Calculated properties

According to r2SCAN+U, Cu$_{2}$Fe$_{2}$Ge$_{4}$O$_{13}$ (#11) has a shortest Ge–O bond length of 1.71 Å, a shortest Cu–O bond length of 1.93 Å and a shortest Fe–O bond length of 1.97 Å.
According to DFT-r2SCAN, a (001) slab of Ba$_{7}$Ir$_{6}$O$_{19}$ (#12) (Ba termination above O) has a shift of the outer Ba atoms toward the vacuum, relative to the slab midplane of -0.25 Å.
According to r2SCAN with HSE06 band edges, Cl on O's site in Sc2(SeO3)2(SeO4) (P21/c) (site 4e at 0.23 0.53 0.48) has a (+/0) defect level above the top of the valence band of 2.53 eV, a (+/0) defect level below the bottom of the conduction band of 3.13 eV, a (0/-) defect level above the top of the valence band of 3.42 eV and a (0/-) defect level below the bottom of the conduction band of 2.24 eV.
According to DFT-r2SCAN, the (010) surface of BaTeF6 (Fdd2) (ending in F over F) has a filled surface-state level above E$_{v}$ of 0.30 eV and a mean tensile surface stress (τ$_{11}$ + τ$_{22}$)/2 of 0.2 N/m.
At the r2SCAN+rVV10 with HSE06 band edges level, $\mathrm{V_{F}}$ in CH$_{10}$AlFN$_{2}$O$_{6}$P$_{2}$ (#63) (remark: further charges may be stable) shows a no. of unpaired e⁻ (charge +1) of 0.00, a no. of unpaired e⁻ (charge 0) of 1 and a no. of unpaired e⁻ (charge -1) of 0.00.
According to DFT-r2SCAN, a (010) slab of SnB$_{2}$S$_{4}$ (#14) (S termination above B) has a mean tensile surface stress (τ$_{11}$ + τ$_{22}$)/2 of 0.4 N/m.
At the DFT-r2SCAN level, CaCr(PO$_{4}$)$_{2}$ (#12) shows a magnetization M of 0.00 μB/atom.
According to r2SCAN with HSE06 band edges, $\mathrm{Be_{B}}$ in MgCoBO$_{4}$ (#62) (remark: further charges may be stable) has a no. of unpaired e⁻ (charge 0) of 1 and a no. of unpaired e⁻ (charge -1) of 0.00.
According to DFT-r2SCAN, a (100) slab of SrRuO$_{3}$ (#8) (Ru termination above Sr) has a workfunction of 3.87 eV. When SrRuO3 (perovskite, Pnma) is measured, the work function is 5.2 eV.
According to r2SCAN with HSE06 band edges, $\mathrm{La_{Sr}}$ in double perovskite Sr$_{2}$CaMoO$_{6}$ (remark: further charges may be stable; Its formation energy is below zero at every Fermi level, so either the crystal takes up this defect in bulk, or a competing phase that would limit it isn't listed) has a (+/0) defect level above the top of the valence band of 3.11 eV and a (+/0) defect level below the bottom of the conduction band of 0.68 eV.
At the DFT-r2SCAN level, a (001) slab of YAl$_{7}$N$_{8}$ (#8) (YAlN$_{2}$ termination above Al$_{2}$N$_{2}$ and, on the other side, Al$_{2}$N termination above N) shows an avg. surface energy γ$_{s}$ of 1.62 J/m2, a filled surface-state level above E$_{v}$ of 0.61 eV, a lowest empty surface level below the bottom of the conduction band of 1.57 eV and a mean tensile surface stress averaged over in-plane directions of 0.5 N/m.
According to r2SCAN with HSE06 band edges, $\mathrm{Sm_{La}}$ in LaY$_{7}$O$_{12}$ (#15) (optimal growth conditions for forming the defect) has a formation energy in the 0 charge state with the Fermi level at the valence band maximum of -0.08 eV, a formation energy in the -1 charge state with the Fermi level at the valence band maximum of 5.14 eV and a formation energy in the -2 charge state with the Fermi level at the valence band maximum of 10.82 eV.